[transition-state theory on rev-vdW-DF2 with r2SCAN+rVV10's prefactor] a single Zn adatom on bare GaN(10-10) (remark: the same calculation in r2SCAN+rVV10 missed its lab check on barriers): adatom hop rate per path along the second-easiest diffusion direction at 25 °C = 54 s⁻¹, adatom hop rate per path along the second-easiest diffusion direction at 100 °C = 13000 s⁻¹, adatom hop rate per path along the second-easiest diffusion direction at 250 °C = 6.4e+06 s⁻¹, adatom hop rate per path along the second-easiest diffusion direction at 400 °C = 2e+08 s⁻¹
[transition-state theory on PBEsol with r2SCAN+rVV10's prefactor] a single Cu adatom on bare AlN(10-10) (remark: the same calculation in r2SCAN+rVV10 missed its lab check on barriers): adatom hop rate per path along the second-easiest diffusion direction at 25 °C = 4.7e-07 s⁻¹, adatom hop rate per path along the second-easiest diffusion direction at 100 °C = 0.0034 s⁻¹, adatom hop rate per path along the second-easiest diffusion direction at 250 °C = 84 s⁻¹, adatom hop rate per path along the second-easiest diffusion direction at 400 °C = 23000 s⁻¹